Relaxed structures from a DFT study of Ge on Hf's site near the interface of amorphous HfO2 on amorphous SiO2

They can include metastable forms and reference structures, such as a clean host or a free molecule. Learned potentials proposed many of the starting structures, and made any amorphous part.

A periodic cell (GeHf39O150Si35), relaxed in r2SCAN:
225
Lattice="11 0 0 0 11 0 0 0 24.3671" pbc="T T T"
O 3.173 2.28 0.041
O 6.924 3.691 0.055
Hf 7.999 7.374 0.124
Si 7.909 2.391 0.169
O 1.036 3.308 0.534
O 0.658 8.793 0.485
Ge 3.445 10.46 0.682
O 6.969 1.256 0.924
Hf 4.316 7.535 0.904
O 1.843 0.177 0.967
O 9.207 2.841 1.071
Hf 10.556 4.625 1.134
O 6.197 7.998 1.227
Hf 10.856 10.473 1.314
O 9.008 8.73 1.353
O 8.656 5.89 1.525
Hf 7.277 10.081 1.503
O 8.992 0.139 1.939
O 4.018 0.793 1.879
Hf 2.281 2.105 1.925
O 3.512 9.235 2.047
O 0.648 5.88 2.281
O 3.454 6.666 2.482
O 0.188 1.293 2.605
O 4.188 3.347 2.552
Hf 5.667 1.931 2.674
Hf 9.274 1.859 3.045
O 7.379 2.97 3.019
O 0.233 9.116 2.956
O 5.892 10.755 2.979
O 9.827 4.104 3.202
Hf 7.915 4.955 3.231
Hf 1.66 7.638 3.265
Hf 9.377 8.224 3.336
O 7.569 9.05 3.278
O 1.509 3.4 3.379
Hf 4.038 5.052 3.69
O 5.999 5.47 3.668
Hf 3.806 10.497 3.667
O 2.504 0.959 3.85
O 8.224 0.554 4.336
Hf 0.42 4.959 4.294
O 8.408 6.624 4.346
O 10.966 7.101 4.402
O 2.792 8.77 4.53
O 5.227 1.606 4.591
O 2.221 5.956 4.595
Hf 6.773 9.997 4.862
Hf 1.195 1.97 4.982
O 10.075 2.281 5.086
O 3.904 3.857 5.331
O 9.272 9.068 5.258
O 4.794 10.129 5.322
O 7.693 4.385 5.462
O 6.199 8.093 5.465
O 0.344 0.131 5.646
O 4.5 6.246 5.599
O 1.311 3.857 5.809
Hf 6.57 6.149 5.757
Hf 9.263 0.309 6.033
O 10.227 5.281 6.001
Hf 9.85 7.287 6.183
Hf 4.174 8.316 6.161
Hf 4.486 2.186 6.357
O 2.47 1.617 6.599
Hf 9.169 3.582 6.56
Hf 2.777 5.136 6.591
O 7.361 10.614 6.698
O 8.44 1.8 7.109
O 8.098 6.777 7.071
O 0.488 8.015 7.116
Hf 0.875 10.052 7.202
O 2.82 9.689 7.361
O 4.928 0.546 7.546
O 3.186 6.995 7.472
O 5.974 2.867 7.579
O 9.853 10.279 7.73
O 3.458 3.66 7.934
O 5.127 8.713 7.913
O 0.033 3.029 7.977
O 1.28 5.488 8.03
O 5.879 5.745 8.039
Hf 6.824 0.944 8.205
Hf 1.855 2.224 8.499
O 8.836 4.23 8.451
O 0.92 0.441 8.661
Hf 1.693 7.398 8.799
Hf 7.831 6.016 8.95
Hf 4.068 10.315 8.951
Hf 5.15 3.979 9.231
Hf 10.848 4.607 9.224
O 9.821 6.466 9.277
Hf 4.931 7.34 9.353
O 3.351 1.251 9.489
O 8.469 1.099 9.621
O 0.45 8.922 9.587
O 6.143 10.425 9.585
O 3.215 8.457 9.673
Hf 10.131 10.771 9.704
O 6.966 7.567 9.823
O 3.837 5.749 9.916
O 5.992 2.179 10.04
O 6.907 4.604 10.178
O 1.41 3.513 10.255
O 1.108 6.257 10.503
Hf 7.996 2.879 10.566
O 9.088 9.255 10.646
O 9.856 3.686 10.877
Hf 10.431 7.658 10.904
O 4.018 3.616 10.998
Hf 7.086 9.338 10.998
O 10.863 0.894 11.107
O 3.917 10.561 11.24
O 5.152 8.309 11.292
Hf 4.205 1.648 11.378
Hf 2.617 5.043 11.443
Hf 0.287 2.603 11.882
O 8.993 6.641 11.927
Si 4.198 9.286 12.192
O 7.358 10.877 12.17
O 2.383 1.887 12.323
O 7.867 2.42 12.432
O 0.371 7.919 12.58
O 5.436 1.555 12.891
Si 7 1.18 13.045
O 1.035 4.348 12.962
O 3.509 5.901 12.983
O 7.277 8.218 13.002
O 2.937 8.681 12.997
Si 8.411 7.067 13.35
O 5.221 9.741 13.4
Si 1.863 1.437 13.831
O 0.33 1.905 13.763
O 2.006 10.865 13.977
Si 0.075 7.63 14.131
O 7.718 5.883 14.196
Si 6.168 8.681 14.162
O 9.65 4.18 14.28
O 9.473 7.819 14.325
Si 0.251 4.58 14.418
Si 4.329 6.048 14.363
O 5.363 7.318 14.419
Si 2.324 9.354 14.356
O 7.402 0.934 14.588
O 5.08 4.624 14.603
O 0.45 6.161 14.643
O 2.802 2.2 14.878
O 0.991 8.673 14.943
Si 8.418 4.786 15.175
O 7.032 9.405 15.323
O 3.42 9.316 15.538
O 3.447 6.298 15.718
O 7.228 3.844 15.786
O 0.714 3.902 15.808
Si 7.639 10.882 15.769
Si 5.604 3.934 15.981
O 9.191 10.964 16.248
O 4.942 2.477 16.281
Si 3.387 2.03 16.376
O 9.162 5.486 16.428
O 3.063 0.537 16.869
O 0.286 1.475 16.875
Si 3.34 9.967 17.014
O 6.824 0.318 17.086
Si 0.886 2.986 17.126
O 5.039 4.854 17.214
Si 4.148 6.223 17.188
O 2.492 2.951 17.369
Si 9.968 0.719 17.466
O 5.231 7.392 17.47
O 4.744 9.875 17.714
O 2.319 9.108 17.921
Si 8.907 5.802 17.987
O 7.533 6.57 18.14
O 9.121 1.895 18.233
Si 6.135 10.413 18.213
O 3.01 6.498 18.309
O 0.151 3.532 18.473
O 10.103 6.716 18.546
O 6.983 9.071 18.547
Si 6.392 7.563 18.586
O 10.279 10.628 18.62
O 8.719 4.432 18.808
Si 2.549 7.913 19.003
Si 9.675 3.175 19.077
O 5.879 0.297 19.52
O 1.188 7.658 19.768
Si 10.636 7.337 19.933
O 5.899 7.18 20.088
O 3.633 8.424 20.108
Si 9.808 10.319 20.147
O 9.898 8.719 20.35
O 8.281 10.758 20.442
Si 6.912 0.554 20.716
O 9.631 2.929 20.69
O 7.149 2.136 20.796
O 10.715 0.199 21.148
O 10.438 6.243 21.114
Si 4.666 7.61 21.051
Si 8.306 2.891 21.629
O 3.865 6.335 21.63
O 7.748 4.356 22.008
O 6.2 0.046 22.07
O 5.254 8.553 22.258
Si 0.448 0.368 22.581
O 1.21 1.823 22.616
O 5.122 4.279 22.602
O 1.491 10.095 22.609
O 2.47 4.228 22.703
Si 10.639 6.606 22.686
O 1.092 7.383 22.74
Si 3.789 5.19 22.787
O 8.472 2.071 23.037
Si 5.955 9.797 23.026
Si 6.604 4.649 23.129
O 9.409 7.522 23.155
Si 1.981 2.916 23.549
Si 1.509 8.739 23.508
O 6.711 6.179 23.563
O 10.622 5.329 23.687
O 7.324 9.389 23.809
O 10.489 0.199 23.86
O 3.088 8.778 24.035
O 3.862 5.969 24.201
O 5.073 10.325 24.323

A periodic cell (GeHf39O150Si35), relaxed in r2SCAN:
225
Lattice="11 0 0 0 11 0 0 0 24.3671" pbc="T T T"
O 7.02 3.656 0.093
Si 8.001 2.363 0.199
Hf 7.864 7.361 0.237
Ge 3.388 10.987 0.406
O 1.173 3.309 0.531
Hf 4.325 7.411 0.804
O 7.036 1.247 0.947
O 1.067 8.627 0.946
O 9.308 2.808 1.097
Hf 10.553 4.628 1.128
O 1.818 0.273 1.325
O 6.181 7.999 1.282
O 8.98 8.721 1.403
O 8.642 5.874 1.543
Hf 7.33 10.151 1.547
Hf 10.93 10.504 1.528
O 3.671 9.44 1.553
O 4.081 0.969 1.831
O 9.062 0.176 1.996
Hf 2.333 2.214 2.047
O 0.646 5.85 2.248
O 3.387 6.736 2.423
O 4.157 3.404 2.56
Hf 5.685 1.989 2.748
O 0.187 1.325 2.841
O 5.849 10.843 2.933
O 7.402 3.033 2.984
Hf 1.499 7.665 3.023
Hf 9.259 1.916 3.122
O 0.093 9.226 3.111
O 9.815 4.143 3.219
Hf 7.893 4.993 3.263
O 1.494 3.459 3.391
Hf 9.274 8.292 3.414
O 7.505 9.158 3.357
Hf 3.709 10.43 3.37
O 5.973 5.524 3.642
Hf 3.994 5.156 3.679
O 2.621 1.058 3.874
O 2.74 8.769 4.225
O 8.17 0.617 4.347
Hf 0.403 4.991 4.32
O 10.879 7.091 4.326
O 8.317 6.691 4.387
O 2.183 5.984 4.575
O 5.445 1.714 4.682
Hf 6.614 10.148 4.866
Hf 1.17 1.958 4.975
O 10.033 2.317 5.132
O 4.611 10.184 5.14
O 3.89 3.898 5.303
O 9.283 9.103 5.326
O 6.116 8.2 5.45
O 7.651 4.439 5.471
O 4.465 6.311 5.543
O 0.307 0.159 5.671
Hf 6.538 6.25 5.734
O 1.282 3.859 5.81
Hf 9.213 0.316 6.045
O 10.197 5.298 6.015
Hf 4.082 8.384 6.072
Hf 9.832 7.302 6.189
Hf 4.467 2.226 6.342
O 2.444 1.64 6.6
Hf 9.115 3.606 6.568
Hf 2.749 5.154 6.564
O 7.302 10.647 6.692
O 8.395 1.821 7.12
O 8.066 6.827 7.07
O 0.472 8.026 7.1
Hf 0.822 10.069 7.228
O 2.777 9.72 7.284
O 3.137 7.028 7.412
O 4.9 0.557 7.499
O 5.939 2.888 7.596
O 5.066 8.735 7.833
O 9.804 10.321 7.752
O 3.439 3.685 7.92
O 0.01 3.038 7.993
O 1.265 5.49 8.024
O 5.85 5.776 8.018
Hf 6.783 0.98 8.211
Hf 1.841 2.241 8.49
O 8.809 4.238 8.472
O 0.906 0.455 8.684
Hf 1.673 7.4 8.773
Hf 7.812 6.037 8.937
Hf 4.029 10.338 8.906
Hf 5.124 4.006 9.228
Hf 10.833 4.617 9.229
O 9.806 6.484 9.252
Hf 4.906 7.37 9.292
O 3.349 1.267 9.484
O 0.433 8.936 9.55
O 8.445 1.123 9.624
O 3.189 8.49 9.621
O 6.089 10.432 9.556
Hf 10.093 10.798 9.722
O 6.935 7.593 9.782
O 3.817 5.778 9.891
O 5.98 2.197 10.042
O 6.881 4.632 10.171
O 1.406 3.524 10.256
O 1.092 6.271 10.493
Hf 7.99 2.913 10.557
O 9.065 9.251 10.627
O 9.86 3.689 10.883
Hf 10.435 7.677 10.886
O 4.009 3.628 10.995
Hf 7.054 9.341 10.967
O 10.844 0.891 11.133
O 5.121 8.316 11.265
O 3.902 10.571 11.257
Hf 4.224 1.65 11.379
Hf 2.61 5.056 11.427
Hf 0.297 2.602 11.887
O 9.037 6.609 11.907
O 7.363 10.889 12.108
Si 4.202 9.294 12.2
O 2.399 1.879 12.331
O 7.871 2.435 12.419
O 0.384 7.981 12.557
O 5.461 1.542 12.901
O 1.049 4.349 12.948
O 7.29 8.18 12.932
Si 7.032 1.172 13.023
O 3.499 5.904 12.971
O 2.978 8.684 13.06
Si 8.44 7.053 13.318
O 5.266 9.728 13.386
Si 1.885 1.431 13.84
O 0.351 1.895 13.765
O 2.055 10.865 14.027
Si 0.095 7.661 14.105
Si 6.207 8.641 14.116
O 7.742 5.879 14.175
O 9.669 4.175 14.257
Si 4.331 6.038 14.344
O 9.488 7.832 14.289
Si 0.264 4.597 14.396
O 5.384 7.293 14.383
Si 2.372 9.357 14.423
O 7.535 0.865 14.529
O 5.066 4.605 14.579
O 0.454 6.18 14.598
O 2.813 2.197 14.896
O 1.016 8.671 14.957
Si 8.422 4.762 15.144
O 7.123 9.322 15.258
O 3.449 9.313 15.633
O 7.227 3.807 15.722
O 3.474 6.311 15.711
Si 7.681 10.809 15.724
O 0.737 3.933 15.789
Si 5.609 3.925 15.955
O 4.941 2.483 16.299
Si 3.39 2.023 16.395
O 9.138 5.435 16.424
O 9.18 10.879 16.365
O 0.267 1.498 16.817
O 6.693 0.228 16.913
O 3.079 0.531 16.91
Si 0.881 2.999 17.095
Si 3.347 9.962 17.118
O 5.097 4.878 17.184
Si 4.2 6.245 17.17
O 2.481 2.947 17.373
O 5.285 7.422 17.435
Si 10.026 0.691 17.5
Si 8.902 5.729 17.99
O 2.319 9.079 18.003
O 4.686 9.908 17.96
O 7.591 6.591 18.177
Si 6.165 10.421 18.189
O 9.143 1.83 18.279
O 3.077 6.488 18.311
O 0.132 3.532 18.438
O 10.172 6.537 18.548
Si 6.418 7.565 18.592
O 7.005 9.081 18.555
O 10.531 10.686 18.672
O 8.669 4.355 18.801
Si 9.684 3.143 19.082
Si 2.569 7.858 19.058
O 6.182 0.448 19.398
O 1.202 7.538 19.794
Si 10.644 7.241 19.914
O 5.878 7.133 20.059
O 3.6 8.318 20.227
O 9.863 8.635 20.171
Si 10.027 10.236 20.156
O 8.602 10.913 20.472
Si 7.153 0.59 20.654
O 9.742 2.931 20.705
O 7.274 2.176 20.865
Si 4.695 7.515 21.114
O 10.394 6.25 21.173
O 0.094 10.717 21.287
Si 8.443 2.91 21.687
O 3.984 6.201 21.741
O 6.412 10.917 21.887
O 7.907 4.377 22.103
O 5.368 8.479 22.248
O 5.264 4.117 22.564
O 1.057 1.737 22.659
O 2.615 4.016 22.708
Si 10.419 6.747 22.717
Si 0.578 0.172 22.756
O 0.661 7.802 22.812
Si 3.929 5.008 22.86
Si 5.904 9.847 22.938
O 8.618 2.058 23.081
O 9.075 7.521 23.083
Si 6.684 4.598 23.164
O 1.892 10.195 23.233
Si 1.972 2.768 23.517
O 6.642 6.118 23.643
O 3.127 8.025 23.737
O 10.601 5.497 23.758
Si 1.653 8.598 23.782
O 4.736 10.605 23.756
O 7.149 9.509 23.942
O 10.551 10.887 23.949
O 3.109 1.853 24.237
O 4.023 5.589 24.358

A periodic cell (GeHf39O150Si35, charge -2), relaxed in r2SCAN:
225
Lattice="11 0 0 0 11 0 0 0 24.3671" pbc="T T T"
O 3.251 2.423 0.01
O 6.958 3.618 0.033
Si 7.968 2.342 0.181
Hf 8.014 7.274 0.15
O 5.351 9.908 0.19
O 0.778 8.874 0.456
O 1.081 3.323 0.564
Hf 4.321 7.711 0.863
O 7.049 1.21 0.96
O 1.829 0.451 1.067
O 9.275 2.788 1.069
Hf 10.567 4.644 1.153
O 6.309 7.87 1.3
Hf 0.04 10.541 1.312
O 8.98 8.571 1.433
O 8.686 5.716 1.451
Hf 7.275 9.957 1.479
O 4.096 0.914 1.775
O 9.116 0.067 1.954
Hf 2.363 2.221 1.995
O 3.194 9.012 2.122
O 0.641 5.916 2.27
O 3.492 6.596 2.446
O 4.276 3.365 2.592
Hf 5.729 1.917 2.703
O 0.229 1.403 2.861
O 0.285 9.183 2.934
O 5.818 10.739 2.917
Hf 9.275 1.826 3.026
O 7.417 3.017 2.976
O 9.864 4.118 3.233
Hf 7.956 4.964 3.217
Hf 1.783 7.702 3.179
O 1.589 3.519 3.378
Hf 9.446 8.36 3.384
O 7.596 9.166 3.365
Hf 3.726 10.451 3.365
Hf 4.075 5.101 3.673
O 6.047 5.521 3.662
O 2.626 1.055 3.84
O 8.18 0.607 4.327
Hf 0.44 5.045 4.285
O 8.406 6.699 4.321
O 10.964 7.147 4.396
O 2.256 5.972 4.604
O 5.48 1.631 4.668
O 2.645 8.738 4.655
Hf 6.641 10.148 4.829
Hf 1.167 1.996 4.897
O 10.031 2.289 5.128
O 4.63 10.159 5.14
O 9.38 9.142 5.329
O 3.936 3.87 5.351
O 7.693 4.435 5.458
O 6.166 8.215 5.455
O 0.335 0.176 5.597
O 4.535 6.294 5.581
Hf 6.603 6.271 5.639
O 1.298 3.864 5.799
Hf 9.241 0.337 6.016
O 10.231 5.304 6.003
Hf 4.127 8.369 6.115
Hf 9.867 7.312 6.169
Hf 4.499 2.173 6.308
Hf 9.152 3.605 6.522
O 2.467 1.622 6.563
Hf 2.781 5.143 6.562
O 7.335 10.648 6.679
O 8.421 1.826 7.131
O 8.088 6.802 7.056
Hf 0.879 10.066 7.109
O 0.48 8.032 7.155
O 2.81 9.696 7.375
O 4.924 0.531 7.528
O 3.188 7.001 7.467
O 5.947 2.86 7.597
O 9.874 10.324 7.721
O 5.108 8.734 7.905
O 0.045 3.02 8.007
O 3.44 3.674 7.951
O 1.273 5.502 8.033
O 5.842 5.749 8.104
Hf 6.822 0.954 8.198
Hf 1.866 2.216 8.437
O 8.854 4.248 8.435
O 0.958 0.408 8.621
Hf 1.697 7.411 8.792
Hf 7.813 6.003 8.918
Hf 4.051 10.319 8.938
Hf 5.141 3.985 9.218
Hf 10.851 4.611 9.218
O 9.794 6.462 9.319
Hf 4.933 7.35 9.325
O 3.352 1.259 9.49
O 8.466 1.079 9.637
O 0.44 8.917 9.64
O 6.143 10.426 9.591
O 3.213 8.467 9.684
Hf 10.172 10.742 9.684
O 6.97 7.563 9.827
O 3.816 5.773 9.931
O 5.987 2.171 10.057
O 6.926 4.578 10.174
O 1.419 3.531 10.271
O 1.097 6.265 10.509
Hf 7.997 2.853 10.577
O 9.086 9.253 10.654
O 9.854 3.668 10.882
Hf 10.424 7.645 10.919
O 4.024 3.625 11.005
Hf 7.086 9.34 10.982
O 10.897 0.893 11.075
O 5.162 8.313 11.306
O 3.916 10.566 11.255
Hf 4.22 1.654 11.357
Hf 2.614 5.049 11.416
Hf 0.306 2.599 11.855
O 9 6.64 11.991
Si 4.202 9.288 12.195
O 7.338 10.852 12.211
O 2.398 1.874 12.328
O 7.859 2.393 12.452
O 0.373 7.913 12.605
O 5.421 1.552 12.907
O 1.023 4.336 12.971
O 3.497 5.889 12.989
O 7.28 8.226 13.045
O 2.944 8.677 13.01
Si 6.979 1.165 13.067
Si 8.417 7.086 13.401
O 5.201 9.74 13.428
O 0.332 1.887 13.747
Si 1.864 1.422 13.821
O 2.001 10.851 14.005
Si 0.082 7.62 14.151
Si 6.152 8.682 14.18
O 9.636 4.16 14.283
O 7.73 5.907 14.266
Si 0.24 4.56 14.415
Si 4.321 6.037 14.357
O 5.35 7.31 14.425
O 9.485 7.84 14.372
Si 2.339 9.341 14.373
O 7.35 0.93 14.63
O 5.087 4.618 14.603
O 0.428 6.141 14.661
O 2.794 2.179 14.886
O 1.018 8.642 14.97
Si 8.428 4.772 15.198
O 6.99 9.407 15.366
O 3.432 9.307 15.564
O 3.439 6.273 15.717
O 7.228 3.833 15.799
O 0.704 3.872 15.804
Si 7.601 10.882 15.813
Si 5.603 3.925 15.98
O 4.936 2.469 16.284
O 9.165 10.963 16.262
Si 3.382 2.013 16.379
O 9.21 5.42 16.456
O 3.074 0.522 16.89
O 0.276 1.451 16.893
Si 3.356 9.951 17.044
Si 0.875 2.965 17.126
O 6.827 0.305 17.168
O 5.042 4.842 17.215
Si 4.154 6.213 17.179
O 2.482 2.931 17.371
O 5.236 7.39 17.428
Si 9.944 0.711 17.483
O 4.755 9.875 17.757
Si 8.921 5.791 17.998
O 2.345 9.087 17.956
O 7.526 6.533 18.058
O 9.105 1.908 18.223
O 3.037 6.478 18.316
Si 6.151 10.373 18.288
O 0.146 3.521 18.472
O 7.001 9.019 18.55
O 10.088 6.739 18.555
Si 6.394 7.516 18.558
O 10.24 10.627 18.643
O 8.728 4.44 18.85
Si 2.587 7.886 19.038
Si 9.673 3.168 19.089
O 5.894 0.165 19.651
O 1.218 7.594 19.764
O 5.891 7.085 20.033
Si 10.663 7.307 19.957
O 3.675 8.386 20.134
Si 9.84 10.304 20.194
O 9.973 8.709 20.38
O 8.306 10.681 20.535
O 9.637 2.883 20.688
Si 6.929 0.456 20.848
O 7.166 2.042 20.83
O 10.769 0.224 21.138
O 10.441 6.181 21.094
Si 4.732 7.578 21.076
Si 8.319 2.828 21.642
O 3.932 6.327 21.688
O 7.739 4.287 21.981
O 6.263 0.005 22.244
O 5.452 8.52 22.18
Si 0.509 0.355 22.584
O 1.287 1.83 22.64
O 5.119 4.225 22.622
O 1.537 10.082 22.574
O 2.476 4.316 22.746
Si 10.649 6.553 22.679
O 1.033 7.402 22.69
Si 3.85 5.224 22.889
O 8.528 2.023 23.043
Si 6.612 4.589 23.125
O 9.401 7.416 23.149
Si 6.109 9.661 23.136
O 6.744 6.119 23.513
Si 1.625 8.701 23.471
Si 1.968 3.001 23.554
O 10.689 5.261 23.663
O 10.54 0.212 23.846
O 3.174 8.453 23.78
O 7.556 9.262 23.767
Ge 3.526 0.413 24.313
O 4.013 5.935 24.312

A periodic cell (GeHf39O150Si35, charge -1, net moment 1 μB), relaxed in r2SCAN:
225
Lattice="11 0 0 0 11 0 0 0 24.3671" pbc="T T T"
O 3.223 2.27 0.027
O 6.981 3.663 0.041
Hf 8.011 7.329 0.144
O 5.304 10.173 0.059
Si 7.961 2.366 0.175
O 1.078 3.301 0.527
Ge 3.51 10.725 0.502
O 0.916 8.77 0.642
Hf 4.352 7.542 0.842
O 7.032 1.247 0.956
O 9.266 2.799 1.076
Hf 10.559 4.593 1.133
O 1.798 0.323 1.234
O 6.273 7.967 1.224
O 9.015 8.662 1.393
Hf 10.955 10.486 1.38
O 8.664 5.809 1.496
Hf 7.275 10.049 1.477
O 3.514 9.306 1.847
O 4.084 0.886 1.858
O 9.053 0.103 1.963
Hf 2.37 2.204 1.951
O 0.632 5.903 2.244
O 3.442 6.715 2.448
O 4.228 3.383 2.573
Hf 5.704 1.946 2.72
O 0.174 1.345 2.874
O 7.396 3.026 2.993
O 0.205 9.177 3.011
O 5.858 10.78 2.967
Hf 9.245 1.848 3.061
Hf 1.612 7.655 3.125
O 9.827 4.122 3.217
Hf 7.918 4.981 3.223
O 1.529 3.489 3.345
O 7.539 9.109 3.306
Hf 9.353 8.302 3.374
Hf 3.742 10.462 3.513
Hf 4.024 5.115 3.669
O 5.998 5.523 3.657
O 2.616 1.058 3.881
O 8.171 0.584 4.338
Hf 0.407 5.003 4.282
O 8.378 6.676 4.348
O 10.935 7.121 4.368
O 2.762 8.762 4.418
O 2.204 5.99 4.567
O 5.405 1.688 4.662
Hf 6.683 10.081 4.846
Hf 1.142 1.974 4.898
O 10.004 2.297 5.131
O 4.687 10.174 5.236
O 3.886 3.889 5.317
O 9.276 9.114 5.3
O 6.145 8.16 5.448
O 7.661 4.428 5.466
O 0.305 0.159 5.636
O 4.479 6.283 5.571
Hf 6.549 6.214 5.706
O 1.274 3.861 5.778
Hf 9.215 0.342 6.038
O 10.203 5.303 5.998
Hf 4.112 8.357 6.103
Hf 9.826 7.304 6.169
Hf 4.453 2.201 6.321
Hf 9.13 3.607 6.546
O 2.425 1.636 6.579
Hf 2.741 5.152 6.556
O 7.312 10.646 6.694
O 8.387 1.833 7.129
O 8.066 6.806 7.062
O 0.451 8.042 7.118
Hf 0.832 10.082 7.183
O 2.777 9.706 7.326
O 3.138 7.018 7.432
O 4.891 0.556 7.525
O 5.917 2.882 7.587
O 9.819 10.323 7.737
O 3.416 3.691 7.926
O 5.078 8.733 7.877
O 0.006 3.043 7.988
O 1.244 5.505 8.02
O 5.835 5.768 8.048
Hf 6.781 0.969 8.199
Hf 1.83 2.238 8.454
O 8.812 4.249 8.456
O 0.902 0.447 8.664
Hf 1.661 7.413 8.776
Hf 7.795 6.025 8.931
Hf 4.023 10.332 8.919
Hf 5.112 3.999 9.215
Hf 10.822 4.622 9.223
O 9.782 6.48 9.288
Hf 4.903 7.363 9.319
O 3.324 1.27 9.478
O 8.432 1.105 9.632
O 3.182 8.478 9.649
O 0.415 8.934 9.593
O 6.098 10.434 9.578
Hf 10.106 10.78 9.706
O 6.935 7.582 9.812
O 3.802 5.778 9.907
O 5.96 2.192 10.043
O 6.878 4.612 10.169
O 1.388 3.536 10.259
O 1.078 6.275 10.496
Hf 7.968 2.889 10.566
O 9.054 9.262 10.646
O 9.831 3.688 10.881
Hf 10.406 7.668 10.901
O 3.991 3.633 10.993
Hf 7.05 9.35 10.981
O 10.835 0.898 11.115
O 3.884 10.573 11.243
O 5.121 8.321 11.286
Hf 4.19 1.659 11.357
Hf 2.592 5.061 11.423
Hf 0.277 2.611 11.867
O 8.981 6.644 11.945
Si 4.173 9.298 12.19
O 7.324 10.877 12.175
O 2.369 1.883 12.319
O 7.832 2.422 12.434
O 0.35 7.936 12.583
O 5.405 1.557 12.893
Si 6.968 1.181 13.048
O 1.015 4.355 12.955
O 3.48 5.902 12.986
O 7.255 8.221 13.003
O 2.922 8.687 13.011
Si 8.395 7.079 13.36
O 5.195 9.745 13.405
Si 1.847 1.434 13.822
O 0.319 1.914 13.757
O 1.979 10.863 13.992
Si 0.056 7.638 14.13
O 7.71 5.897 14.218
Si 6.144 8.683 14.158
O 9.632 4.175 14.269
O 9.456 7.838 14.334
Si 0.232 4.58 14.405
Si 4.307 6.046 14.359
O 5.339 7.318 14.414
Si 2.312 9.355 14.373
O 7.375 0.928 14.595
O 5.064 4.623 14.597
O 0.418 6.162 14.636
O 2.792 2.182 14.878
O 0.981 8.663 14.956
Si 8.408 4.779 15.173
O 7.006 9.402 15.326
O 3.401 9.315 15.565
O 3.439 6.292 15.726
O 7.214 3.834 15.772
O 0.705 3.9 15.793
Si 7.617 10.876 15.777
Si 5.591 3.927 15.97
O 4.932 2.47 16.273
O 9.172 10.953 16.259
Si 3.378 2.018 16.373
O 9.165 5.447 16.434
O 3.063 0.53 16.891
O 0.275 1.469 16.858
Si 3.337 9.958 17.047
O 6.81 0.299 17.106
Si 0.876 2.981 17.107
O 5.039 4.844 17.21
Si 4.156 6.22 17.189
O 2.481 2.946 17.357
Si 9.965 0.708 17.468
O 5.251 7.383 17.451
O 4.739 9.87 17.754
Si 8.921 5.779 17.991
O 2.332 9.094 17.97
O 7.559 6.568 18.129
O 9.118 1.886 18.23
Si 6.139 10.394 18.247
O 3.035 6.49 18.324
O 0.146 3.526 18.455
O 10.136 6.676 18.537
Si 6.398 7.534 18.588
O 6.981 9.047 18.569
O 10.308 10.633 18.628
O 8.718 4.417 18.823
Si 2.575 7.892 19.048
Si 9.681 3.16 19.078
O 5.914 0.268 19.565
O 1.209 7.611 19.796
Si 10.653 7.294 19.936
O 5.888 7.106 20.066
O 3.655 8.382 20.16
Si 9.854 10.287 20.158
O 9.909 8.681 20.314
O 8.335 10.748 20.456
Si 6.962 0.535 20.75
O 9.678 2.896 20.686
O 7.201 2.118 20.8
O 10.428 6.194 21.103
Si 4.715 7.58 21.095
O 10.798 0.106 21.174
Si 8.36 2.865 21.64
O 3.935 6.322 21.733
O 7.808 4.333 22.006
O 6.283 0.051 22.126
O 5.418 8.555 22.2
Si 0.517 0.271 22.622
O 1.255 1.748 22.646
O 5.18 4.215 22.57
O 2.518 4.194 22.705
Si 10.601 6.546 22.686
O 1.557 10.004 22.69
O 1.017 7.337 22.791
Si 3.861 5.134 22.855
O 8.533 2.04 23.043
Si 6.099 9.756 23.048
Si 6.647 4.617 23.116
O 9.386 7.474 23.137
Si 2.011 2.883 23.544
O 6.732 6.15 23.536
Si 1.632 8.617 23.563
O 10.576 5.25 23.666
O 3.212 8.383 23.799
O 7.492 9.345 23.778
O 10.546 0.102 23.888
O 3.994 5.789 24.32
